Computed values

the K-Cd-Sn compound K2CdSn [Cmcm, orthorhombic] was studied in r2SCAN, where its electron effective mass for density of states calculations equals 0.83 m₀, its electron effective density of states (Nc) at 300 K equals 1.9e+19 per cm³, its energy offset of the second conduction band from the first equals 0.57 eV, its effective hole mass equals 0.77 m₀, its hole DOS effective mass equals 0.86 m₀ and its N_v at 300 K equals 2e+19 per cm³.
TlFeVS3 (thallium iron vanadium sulfide) [P21/m, monoclinic] was studied in r2SCAN, where its electron effective mass for density of states calculations equals 6.0 m₀, its electron effective density of states (Nc) at 300 K equals 3.7e+20 per cm³, its separation between the lowest conduction band and the next one of the same spin equals 0.00 eV, its effective hole mass equals 2.8 m₀, its hole DOS effective mass equals 4.7 m₀ and its N_v at 300 K equals 2.6e+20 per cm³.
CsAcVS4 (cesium actinium vanadium sulfide) [P21/m, monoclinic] was studied in r2SCAN+rVV10, where its electron effective mass for density of states calculations equals 13 m₀, its electron effective density of states (Nc) at 300 K equals 1.2e+21 per cm³, its separation between the lowest conduction band and the next one of the same spin equals 0.02 eV, its effective hole mass equals 5.5 m₀, its hole DOS effective mass equals 5.1 m₀ and its N_v at 300 K equals 2.9e+20 per cm³.
Within r2SCAN, TlRu2(P2O7)2 [P-1] is found to have an electron effective mass for density of states calculations of 12 m₀, an electron effective density of states (Nc) at 300 K of 9.8e+20 per cm³, a separation between the lowest conduction band and the next one of the same spin of 0.00 eV, an effective hole mass of 4.2 m₀, a hole DOS effective mass of 4.5 m₀ and a N_v at 300 K of 2.4e+20 per cm³.
Within r2SCAN, Ca2AgPuO6 (calcium silver plutonium oxide) [C2/m, monoclinic] is found to have an electron effective mass for density of states calculations of 6.1 m₀, an electron effective density of states (Nc) at 300 K of 3.7e+20 per cm³, a separation between the lowest conduction band and the next one of the same spin of 0.07 eV, an effective hole mass of 4.2 m₀, a hole DOS effective mass of 7.7 m₀ and a N_v at 300 K of 5.4e+20 per cm³.
Na2YAcS4 [P2/m] was studied in r2SCAN+rVV10, where its electron effective mass for density of states calculations equals 0.71 m₀, its electron effective density of states (Nc) at 300 K equals 1.5e+19 per cm³, its energy offset of the second conduction band from the first equals 0.16 eV, its effective hole mass equals 1.7 m₀, its hole DOS effective mass equals 5.2 m₀ and its N_v at 300 K equals 3e+20 per cm³.
Within r2SCAN+rVV10, RbLuHgS3 (rubidium lutetium mercury sulfide) [Cmcm, orthorhombic] is found to have an electron effective mass for density of states calculations of 0.38 m₀, an electron effective density of states (Nc) at 300 K of 5.9e+18 per cm³, an energy offset of the second conduction band from the first of 0.88 eV, an effective hole mass of 0.95 m₀, a hole DOS effective mass of 1.5 m₀ and a N_v at 300 K of 4.8e+19 per cm³.
C8H11Cl3CuN4O3 [P-1, triclinic] was studied in r2SCAN+rVV10, where its electron effective mass for density of states calculations equals 12 m₀, its electron effective density of states (Nc) at 300 K equals 1.1e+21 per cm³, its separation between the lowest conduction band and the next one of the same spin equals 0.06 eV, its energy of the opposite-spin conduction band minimum above the CBM equals 0.84 eV, its effective hole mass equals 17 m₀ and its hole DOS effective mass equals 7.8 m₀.
Within r2SCAN, NiAl2S4 (nickel aluminum sulfide) [Imma, orthorhombic] is found to have an electron effective mass for density of states calculations of 1.2 m₀, an electron effective density of states (Nc) at 300 K of 3.2e+19 per cm³, a separation between the lowest conduction band and the next one of the same spin of 0.08 eV, an effective hole mass of 0.72 m₀, a hole DOS effective mass of 1.5 m₀ and a N_v at 300 K of 4.7e+19 per cm³.
SeOF2 [Pca21] was studied in r2SCAN+rVV10, where its electron effective mass for density of states calculations equals 1.4 m₀, its electron effective density of states (Nc) at 300 K equals 4.2e+19 per cm³, its energy offset of the second conduction band from the first equals 0.14 eV, its effective hole mass equals 2.0 m₀, its hole DOS effective mass equals 2.3 m₀ and its N_v at 300 K equals 9e+19 per cm³.
C6H7NO5 [P-1] was studied in r2SCAN+rVV10, where its electron effective mass for density of states calculations equals 8.1 m₀, its electron effective density of states (Nc) at 300 K equals 5.8e+20 per cm³, its energy offset of the second conduction band from the first equals 0.16 eV, its effective hole mass equals 10 m₀, its hole DOS effective mass equals 15 m₀ and its N_v at 300 K equals 1.4e+21 per cm³.
Na3BaEu2BiSb2 [Amm2, orthorhombic] was studied in r2SCAN+rVV10, where its electron effective mass for density of states calculations equals 0.50 m₀, its electron effective density of states (Nc) at 300 K equals 9e+18 per cm³, its separation between the lowest conduction band and the next one of the same spin equals 0.33 eV, its effective hole mass equals 39 m₀, its hole DOS effective mass equals 15 m₀ and its N_v at 300 K equals 1.4e+21 per cm³.